We ran ωB97X-D3(BJ) on the reactant complex of the gas-phase ligand exchange Mo((CH3)3CN)2Cl2 + AlH3 → MoH((CH3)3CN)2Cl + AlH2Cl (singlet) and found that its Al-Cl distance (bond that the reaction forms) is 3.78 Å and its Al-Cl Mayer bond order (bond that the reaction forms) is 0.00.
We ran ωB97X-D3(BJ) on an intermediate in the gas-phase ligand-exchange reaction Ta(CH3)2Cl3 + Al(CH3)3 → Ta(CH3)3Cl2 + Al(CH3)2Cl (S = 0, new bonds formed and old bonds not yet broken) and found that its Al-Cl distance (bond that the reaction forms) is 2.22 Å and its Al-Cl Mayer bond order (bond that the reaction forms) is 0.69.
When the complex of the products In(N(CH3)2)Cl2 and Al(N(CH3)2)2Cl formed in the gas-phase ligand exchange of InCl3 with Al(N(CH3)2)3 (multiplicity: singlet) is calculated with ωB97X-D3(BJ), the Al-Cl distance (bond that the reaction forms) is 2.13 Å and the Al-Cl Mayer bond order (bond that the reaction forms) is 1.16.